First-principles data

With N12, we obtain for ordered Cs0.5Rb1.5Se [P-4m2, tetragonal] a maximum phonon frequency at Γ (simulation cell) of 102.4 cm^-1.
Calculations on GaInS3 [Cmc21, orthorhombic] with rVV10 yield a maximum phonon frequency at Γ (simulation cell) of 359.9 cm^-1.
Calculations on ZrTi2Pt3GeSi2 [Cm, monoclinic] with HSE12s yield a maximum phonon frequency at Γ (simulation cell) of 365.5 cm^-1.
With r2SCAN+D4, we obtain for AlGaS2Te [Cc, monoclinic] a maximum phonon frequency at Γ (simulation cell) of 450.1 cm^-1 and a formation energy referenced to the I41md phases of Ga2S2Te and Al2S2Te of 0.861 meV per atom.
With PBEsol, we obtain for Fr2TlIn3Cl6 [Amm2, orthorhombic] (remark: doubtful: the cells may differ in a second way, such as a distortion that only some of them made, so their differences needn't come from the stated change) a maximum phonon frequency at Γ (simulation cell) of 163.3 cm^-1.
Calculations on L12-ordered Pt3Cu with r2SCAN yield a maximum phonon frequency at Γ (simulation cell) of 223.1 cm^-1.
Calculations on HfTiVInC [Pmmm, orthorhombic] with SevenNet-0 (machine-learned potential) yield a maximum phonon frequency at Γ (simulation cell) of 711.3 cm^-1.
With PET-OMat-S (machine-learned potential), we obtain for Pt2AgGa [Fmmm, orthorhombic] a maximum phonon frequency at Γ (simulation cell) of 194.5 cm^-1.
With r2SCAN, we obtain for AlRhF6 [R-3, rhombohedral] a maximum phonon frequency at Γ (simulation cell) of 658.1 cm^-1 and a formation energy referenced to the R-3c phases of RhF3 and AlF3 of 39.44 meV per atom.
Calculations on ordered Zn0.5Cd0.5Sb2 [Pc, monoclinic] with PBEsol yield a maximum phonon frequency at Γ (simulation cell) of 201.7 cm^-1, a formation energy referenced to the Pna21 phases of ZnSb2 and CdSb2 of 5.837 meV per atom and a hole effective mass m_h* harmonically averaged over directions of 0.307 m0.
Calculations on BiSbS2O6F2 [Pm, monoclinic] with PBEsol yield a maximum phonon frequency at Γ (simulation cell) of 972.8 cm^-1.
With r2SCAN, we obtain for BaSr2Ca3As6 [R32, rhombohedral] a maximum phonon frequency at Γ (simulation cell) of 229.9 cm^-1 and a formation energy referenced to the P-6m2 phases of BaCaAs2 and SrCaAs2 of 6.839 meV per atom.
Calculations on Hf3Ru2Ga [P4/mmm, tetragonal] with PET-OMat-S (machine-learned potential) yield a maximum phonon frequency at Γ (simulation cell) of 212.7 cm^-1.
Calculations on Bi2Se2BrCl [Pm, monoclinic] with rVV10 yield a maximum phonon frequency at Γ (simulation cell) of 174.6 cm^-1.
With PBEsol, we obtain for ordered Sr0.25Ca0.75F2 [Pm-3m, cubic] a maximum phonon frequency at Γ (simulation cell) of 391.3 cm^-1 and a formation energy referenced to the Fm-3m phases of CaF2 and SrF2 of 11.70 meV per atom.
Calculations on La2CrCoO6 [R-3, rhombohedral] with MACE-MPA-0 (machine-learned potential) yield a maximum phonon frequency at Γ (simulation cell) of 435.6 cm^-1 and a formation energy referenced to the R-3c phases of LaCoO3 and LaCrO3 of -0.654 meV per atom.
With PET-OMat-S (machine-learned potential), we obtain for Sn4AsIBr4 [Cm] a maximum phonon frequency at Γ (simulation cell) of 155.6 cm^-1 and a formation energy referenced to the C2/m phases of Sn4AsI5 and Sn4AsBr5 of 0.571 meV per atom.
Calculations on Li2SnGeSe4 [Cm, monoclinic] with HSE06 yield a maximum phonon frequency at Γ (simulation cell) of 338.5 cm^-1.
With HSE06, we obtain for Ba2SrCaC4O12 [Pm] a maximum phonon frequency at Γ (simulation cell) of 1568 cm^-1 and a formation energy referenced to the P21/m phases of BaCaC2O6 and BaSrC2O6 of 3.043 meV per atom.
With MACE-MPA-0 (machine-learned potential), we obtain for MgZn2O3 [Immm, orthorhombic] a maximum phonon frequency at Γ (simulation cell) of 554.5 cm^-1.
With HSE06, we obtain for MgInI2Cl [P4/mmm, tetragonal] a maximum phonon frequency at Γ (simulation cell) of 344.5 cm^-1.
Calculations on SnAs [C2/m, monoclinic] with rVV10 yield a maximum phonon frequency at Γ (simulation cell) of 210.8 cm^-1.
Calculations on V2Rh2ZnIn [P4mm, tetragonal] with r2SCAN yield a maximum phonon frequency at Γ (simulation cell) of 327.9 cm^-1 and a formation energy referenced to the P4/nmm phases of VRhZn and VRhIn of 50.44 meV per atom.
With PET-OMat-S (machine-learned potential), we obtain for Pb6Se2S3 [C2, monoclinic] a maximum phonon frequency at Γ (simulation cell) of 192.9 cm^-1 and a formation energy referenced to the C2/m phases of Pb6S5 and Pb6Se5 of 7.440 meV per atom.
Calculations on Ba2CaTa2O8 [R-3m, rhombohedral] with SevenNet-0 (machine-learned potential) yield a maximum phonon frequency at Γ (simulation cell) of 886.7 cm^-1.
Calculations on BeAg2SnTe3Se [P1] with HSE06 yield a maximum phonon frequency at Γ (simulation cell) of 461.7 cm^-1 and a formation energy referenced to the I-4 phases of BeAg2SnSe4 and BeAg2SnTe4 of 7.333 meV per atom.
With HSE06, we obtain for Cu2CdSiTe3S [Cm, monoclinic] a maximum phonon frequency at Γ (simulation cell) of 454.1 cm^-1 and a formation energy referenced to the I-42m phases of Cu2CdSiS4 and Cu2CdSiTe4 of 26.69 meV per atom.
Calculations on TaNbV3Al [R3m, rhombohedral] with PET-OMat-S (machine-learned potential) yield a maximum phonon frequency at Γ (simulation cell) of 448.4 cm^-1 and a formation energy referenced to the R-3m phases of Nb2V3Al and Ta2V3Al of -1.066 meV per atom.
Calculations on zinc-blende CdO with r2SCAN yield a maximum phonon frequency at Γ (simulation cell) of 469.2 cm^-1.
With HSE06, we obtain for AlInGa4P4Sb2 [C2, monoclinic] a maximum phonon frequency at Γ (simulation cell) of 406.7 cm^-1 and a formation energy referenced to the Imm2 phases of InGa2P2Sb and AlGa2P2Sb of -0.158 meV per atom.
Calculations on MgS [P42/mnm, tetragonal] (P = 2 GPa) with PBEsol yield a maximum phonon frequency at Γ (simulation cell) of 388.4 cm^-1.
With PBEsol, we obtain for KRb2BiF6 [R3] a maximum phonon frequency at Γ (simulation cell) of 417.5 cm^-1.